Sn at the coincidence-site interface formed by joining Mo(110) to Ti(0001), most stable site, one solute atom per 1.05 nm², matched at 15:14 surface cells, rotated by 0.4°, Ti strained by 1.4% and -0.6%; r2SCAN meta-GGA (remark: an idealized interface, with no sites tried inside the Ti; the partner has distorted; a lower, rearranged form isn't counted); distance between the tin solute and its closest molybdenum neighbor 2.80 Å; distance between the tin solute and its closest titanium neighbor 2.81 Å; Hirshfeld magnetic moment of the Sn solute 0.00 μB; Sn solute Voronoi volume 17.4 Å³